Computed values

[r2SCAN+D3(BJ)] ZnAg2Cl4 (I-4, no. 82) (remark: doubtful: it includes the strain energy of another functional's geometry): ΔEf = -0.94 eV per atom
[HSE06+D3(BJ)] GaAuTe2 (P1, no. 1), silicon substitutional on gallium (next to 1 Au and 4 Te), 1 in every 8 substituted: calculated occupied-unoccupied gap = 0.000 eV
[PBEsol] Pt4Co2Fe3 (C2/m, no. 12), (001) face, 15.0 Å thick: D(E) averaged from about 0.2 eV below to about 0.2 eV above EF = 0.837 states/eV per atom, spin polarization P close to the Fermi level = -46.40 %, largest on-site spin moment = 3.113 μ_B
[HSE06] Ni3Si (Pm-3m, no. 221), rhodium substitutional on nickel, 1 in every 24 substituted: D(E) averaged from about 0.4 eV below to about 0.4 eV above EF = 0.445 states/eV per atom
[rev-vdW-DF2] Pb6Te3SeBr4 (P1, no. 1) (remark: doubtful: it includes the strain energy of another functional's geometry): ΔEf = -0.70 eV per atom
[r2SCAN+rVV10] NiSc7Br12 (R-3, no. 148), neutral bromine monovacancy (site 1 of 2), 40-site supercell: total magnetic moment per cell = 2.996 μ_B, largest on-site spin moment = 0.670 μ_B
[HSEsol] In5NP2Sb2 (R3m, no. 160), (11-20) face, 8.4 Å thick (remark: doubtful: this k-mesh is coarse for a metal): CBM depth below vacuum = 4.33 eV
[r2SCAN] AuSn3Ta12 (Fm-3, no. 202): volume per atom = 18.3 Å³/atom
[r2SCAN] Ta3Si (I-4, no. 82), (110) face, 14.4 Å thick: average nearest-neighbor distance ⟨dNN⟩ = 2.593 Å, separation of the film's two opposite outermost atomic planes = 12.58 Å, shortest nearest-neighbor distance = 2.545 Å
[r2SCAN] CoNbGe (Pnma, no. 62), (001) face, 14.2 Å thick: average nearest-neighbor distance ⟨dNN⟩ = 2.438 Å, separation of the film's two opposite outermost atomic planes = 12.72 Å, shortest nearest-neighbor distance = 2.297 Å
[MS2] Al2CO (I-42d), F substituting for O, 1 in 8: calculated maximum bandgap in the neighbourhood of the Fermi energy = 1.848 eV, calculated occupied-unoccupied gap = 0.000 eV
[HSE12s] LaNi3GaB (P-31m): D(E) averaged from about 0.4 eV below to about 0.4 eV above EF = 0.494 states/eV per atom
[HSE06] LuSeO3F (P21/m, no. 11), (010) face, 13.8 Å thick: average nearest-neighbor distance ⟨dNN⟩ = 1.851 Å, separation of the film's two opposite outermost atomic planes = 12.67 Å, shortest nearest-neighbor distance = 1.659 Å
[r2SCAN] Cu3AgV4O12 (Im-3): D(E) averaged from about 0.4 eV below to about 0.4 eV above EF = 0.373 states/eV per atom
[HSE06] RuMoV (P4/nmm, no. 129), (101) face, 11.5 Å thick: calculated bandgap = 0.00 eV
[r2SCAN+rVV10] SnGaMg14 (P4/mmm, no. 123), neutral gallium self-interstitial, 32-site supercell: D(E) averaged from about 0.4 eV below to about 0.4 eV above EF = 0.363 states/eV per atom